formula & space group & case & functional & remark & result \\
\hline
In$_{9}$Au$_{3}$Sr$_{2}$Ba & Fmm2, No. 42 & - & GGA-PBEsol & - & average volume per atom 26 Å³/atom \\
AlRbS$_{2}$ & C2/c, No. 15 & - & HSE & - & formation energy -1.4 eV atom⁻¹ \\
Al$_{3}$RuNb$_{8}$C$_{4}$ & Imm2, No. 44 & tantalum incorporated on the niobium sublattice (site 3 of 4), 12.5% Ta-doped & rSCAN & - & electronic DOS in a window of about ±0.4 eV centered on the Fermi energy 0.393 states/eV per atom \\
potassium germanium chloride & P2$_{1}$/m, No. 11 & gallium incorporated on the germanium sublattice, 1 out of 6 & HSE & - & theoretical max. energy gap near E$_{F}$ 1.944 eV; theoretical energy separation between the highest filled and lowest empty states 1.944 eV; total magnetization of the cell 1 Bohr magnetons; maximum local spin moment 0.276 Bohr magnetons \\
ZrNb3Al2C2 & P3m1 & (11-20) surface, 7.8 Å film & DFT-LDA & doubtful: it includes the strain energy of another functional's geometry & γ$_{surf}$ 2.7 J m-2 \\
MgCu2Zn4 & R-3m & (0001) surface, 12.4 Å film & r²SCAN+rVV10 & - & electronic DOS in a window of about ±0.2 eV centered on the Fermi energy 0.285 states/eV per atom \\
(100)-oriented CuLi$_{5}$O$_{4}$ surface & C2/m, No. 12 & 4.5 Å slab & TM & doubtful: it includes the strain energy of another functional's geometry & γ$_{surf}$ 1.7 J m-2 \\
Ir2PdGa3 & P4/mmm & (101) surface, 11.2 Å film & HSE & - & electronic DOS in a window of about ±0.2 eV centered on the Fermi energy 0.239 states/eV per atom \\
SnCdRb$_{2}$ & Cmcm, No. 63 & neutral cadmium vacancy, 32-atom cell, chemical potentials of the pure elements & HSE & doubtful: it includes the strain energy of another functional's geometry & E$_{form}$ 1.5 eV \\
(110)-oriented ZnSr$_{2}$Ba surface & P4/mmm, No. 123 & 11.2 Å slab & HSE & doubtful: it includes the strain energy of another functional's geometry & γ$_{surf}$ 0.4 J m-2 \\
Sn$_{2}$Ge$_{2}$AsO$_{7}$ & Cm, No. 8 & intermediate pair & GGA-PBEsol & - & theoretical energy separation between the highest filled and lowest empty states 0.000 eV \\
CoNi3Si4 & R3 & neutral Ni-on-Si antisite (next to 2 Co, 5 Ni and 6 Si), 32-atom cell, from the pure elements & GGA-PBEsol & - & E$_{form}$ -0.6 eV \\
EuPd3 & - & (111) film, about 7 Å thick, with Y for the outermost Eu & HSE & - & magnetic moment 0.5 μB/atom \\
(11$\bar{2}$0)-oriented VTaHfC$_{2}$ surface & R3m, No. 160 & 6.2 Å slab & r²SCAN & - & work function Φ 3.3 eV \\
(110)-oriented InFeHf$_{2}$ surface & P4/mmm, No. 123 & 10.7 Å slab & HSE & - & theoretical bandgap 0.0 eV \\
ordered Sr$_{4}$As$_{0.5}$P$_{2.5}$ & I$\bar{4}$, No. 82 & - & HSE & - & electronic DOS in a window of about ±0.4 eV centered on the Fermi energy 0.738 states/eV per atom \\